{"compound": "the reaction Ru(cymene)(chd)* + O* → Ru(cyclo[C(C(CH3)2)CHCHC(CH3)CHCH])(chd)* + OH* on Ru(0001)", "system": "chd: 1,3-cyclohexadiene, cymene: p-cymene", "method": "rev-vdW-DF2", "remark": "this method missed its lab check", "activation energy E_a (reference: reactants adsorbed separately) [eV]": 1.41}
{"compound": "the reaction Al(N(CH3)2)3* + TiBr4* → Al(N(CH3)2)3Br* + TiBr3* on Al-terminated γ-TiAl(110)", "method": "rev-vdW-DF2", "remark": "this method missed its lab check; the program warned about an electronic state", "activation energy E_a (reference: reactants adsorbed separately) [eV]": 0.95}
{"compound": "reaction CH2CHCH* + O* → CH2CHC* + OH* on the Rh(111) surface", "method": "r2SCAN+rVV10//rev-vdW-DF2", "remark": "the same calculation in rev-vdW-DF2 missed its lab check; the slab's lower magnetic state isn't used", "activation energy E_a (reference: reactants adsorbed separately) [eV]": 1.33}
{"compound": "reaction Mo((CH3)3CN)2(CH3)Cl* + H* → Mo((CH3)3CN)2Cl* + CH4* on Mo(110)", "method": "r2SCAN+rVV10//rev-vdW-DF2", "remark": "the same calculation in rev-vdW-DF2 missed its lab check; a ligand is bound by another atom than usual; further bonds break past the saddle", "activation energy E_a (reference: reactants adsorbed separately) [eV]": 1.23}
{"compound": "*Al(CH3)3Cl + *Rh(PF3)2 → *Rh(CH3)(PF3)2 + *Al(CH3)2Cl on the mixed Al/Rh-terminated RhAl(110) surface", "method": "rev-vdW-DF2", "remark": "this method missed its lab check; a pose with a barely broken bond is lower; only an estimate, as no saddle converged; further bonds break past the saddle", "activation energy E_a (reference: reactants adsorbed separately) [eV]": 1.34}
{"compound": "reaction Ir(CH2CHCH2)(CO)3* + H* → Ir(CO)3* + CH3CHCH2* on the Ir(211) surface", "method": "r2SCAN+rVV10//rev-vdW-DF2", "remark": "the same calculation in rev-vdW-DF2 missed its lab check; a lower minimum lies just before the saddle; only an estimate, as no saddle converged", "activation energy E_a (reference: reactants adsorbed separately) [eV]": 0.71}
{"compound": "the reaction Al(CH3CH(CH2)CH3)2* + CuCl* → Al(CH3CH(CH2)CH3)2Cl* + Cu* on Al-terminated θ-CuAl2(001)", "method": "RPBE//rev-vdW-DF2", "remark": "the saddle has no imaginary mode on a rigid slab; the surface itself rearranges", "activation energy E_a (reference: reactants adsorbed separately) [eV]": 0.71}
{"compound": "surface reaction TiH(CH3)Cl2_ads + H_ads → Ti(CH3)Cl2_ads + H2_ads on Al-terminated Al3Ti(110)", "method": "rev-vdW-DF2", "remark": "this method missed its lab check; the saddle is only one stage's, and another may be higher; DFT didn't follow the whole path", "activation energy E_a (reference: reactants adsorbed separately) [eV]": 0.95}
{"compound": "surface reaction N(CH3)2(ads) + HCOOH(ads) → HN(CH3)2(ads) + HCOO(ads) on W(110)", "method": "r2SCAN+rVV10//rev-vdW-DF2", "remark": "the same calculation in rev-vdW-DF2 missed its lab check", "activation energy E_a (reference: reactants adsorbed separately) [eV]": 0.65}
{"compound": "reaction Ni(CH2CHCH2)(Cp)* + H* → Ni(Cp)* + CH3CHCH2* on Al/Ni-terminated NiAl(110)", "method": "RPBE//rev-vdW-DF2", "remark": "the path may rise further; only an estimate, as no saddle converged", "activation energy E_a (reference: reactants adsorbed separately) [eV]": 1.02}
{"compound": "step TaI5* + Si* → TaI4* + SiI* on TaSi2(10-12) with Si termination", "method": "optB88-vdW//rev-vdW-DF2", "remark": "the same calculation in rev-vdW-DF2 missed its lab check; a lower path, on which other bonds change too, may exist; the barrier may be far too high, as the path may not begin at the reactant's lowest pose", "activation energy E_a (reference: reactants adsorbed separately) [eV]": 0.92}
{"compound": "elementary step MoO(OH)Cl2* + H* → MoOCl2* + H2O* on hexagonal MoSi2(10-11) with Si termination", "method": "optB88-vdW//rev-vdW-DF2", "remark": "the same calculation in rev-vdW-DF2 missed its lab check", "activation energy E_a (reference: reactants adsorbed separately) [eV]": 1.70}
{"compound": "reaction of adsorbed N,N'-dimethylacetamidinate with adsorbed H2O2 to give adsorbed N,N'-dimethylacetamidine and adsorbed OOH on Ni(111)", "system": "HMe-amd: N,N'-dimethylacetamidine, Me-amd: N,N'-dimethylacetamidinate", "method": "r2SCAN+rVV10//rev-vdW-DF2", "remark": "the same calculation in rev-vdW-DF2 missed its lab check; a reactant or product has no intact minimum", "activation energy E_a (reference: reactants adsorbed separately) [eV]": 0.15}
{"compound": "*SiH4 + *Cl → *SiH3 + *HCl on the mixed Ni/Si-terminated NiSi(111) surface", "method": "optB88-vdW//rev-vdW-DF2", "remark": "the same calculation in rev-vdW-DF2 missed its lab check; DFT didn't follow the whole path", "activation energy E_a (reference: reactants adsorbed separately) [eV]": 1.46}
{"compound": "surface step NH3* + I* ⟶ NH2* + HI* on RuSi(110) with the CsCl structure and mixed Ru/Si termination", "method": "RPBE//rev-vdW-DF2", "activation energy E_a (reference: reactants adsorbed separately) [eV]": 1.97}
{"compound": "*NH2 + *O → *NH + *OH on the mixed Al/Sc-terminated Al3Sc(111) surface", "method": "r2SCAN+rVV10//rev-vdW-DF2", "remark": "the same calculation in rev-vdW-DF2 missed its lab check", "activation energy E_a (reference: reactants adsorbed separately) [eV]": 1.03}
{"compound": "reaction Nb(N(CH3)2)* + H* → Nb* + HN(CH3)2* on Si-terminated NbSi2(10-12)", "method": "r2SCAN+rVV10//rev-vdW-DF2", "remark": "the same calculation in rev-vdW-DF2 missed its lab check", "activation energy E_a (reference: reactants adsorbed separately) [eV]": 1.92}
{"compound": "Ti(N(CH3)2)(NH2)* + H* → Ti(NH2)* + HN(CH3)2* on the N/Ti-terminated TiN(100) surface", "method": "optB88-vdW//rev-vdW-DF2", "remark": "the same calculation in rev-vdW-DF2 missed its lab check; the saddle is only one stage's, and another may be higher; DFT didn't follow the whole path", "activation energy E_a (reference: reactants adsorbed separately) [eV]": 1.79}
{"compound": "reaction CH2C(O)CHNCH* + O* → CH2C(O)CHNC* + OH* on the Cu(111) surface", "method": "rev-vdW-DF2", "remark": "this method missed its lab check", "activation energy E_a (reference: reactants adsorbed separately) [eV]": 0.33}
{"compound": "the reaction SiCl* + H* → HCl* + Si* on Si-terminated PtSi(011) (axes b < a < c)", "method": "r2SCAN+rVV10//rev-vdW-DF2", "remark": "the same calculation in rev-vdW-DF2 missed its lab check", "activation energy E_a (reference: reactants adsorbed separately) [eV]": 2.03}
{"compound": "surface reaction MoI4_ads + H_ads → MoI3_ads + HI_ads on Si-terminated Mo5Si3(110)", "method": "RPBE//rev-vdW-DF2", "remark": "only an estimate, as no saddle converged", "activation energy E_a (reference: reactants adsorbed separately) [eV]": 1.64}
{"compound": "surface reaction NH2_ads + O_ads → NH_ads + OH_ads on Al-terminated RuAl(100)", "method": "rev-vdW-DF2", "remark": "this method missed its lab check; a lower minimum lies just before the saddle", "activation energy E_a (reference: reactants adsorbed separately) [eV]": 0.63}